Simulation summary

formula; system; functional; remark; isotropic ¹³⁹La hyperfine coupling a [MHz]; axial ¹³⁹La hyperfine coupling b (A∥ = a + 2b) [MHz]
A-lanthanum oxide; Hf_La–V_O complex, charge 0, spin 1/2, on the O site with 4 La at a mean 2.39 Å, about Cs symmetry, nucleus: La with 6 O at 2.37 to 2.79 Å, with the most spin, mean of 2 alike; DFT-HSE06; "hardly checked against measurements for such a metal; this charge is never the stable one; the orbital term is left out, and may be large; the isotropic part lacks core polarization"; 23.8; -6.02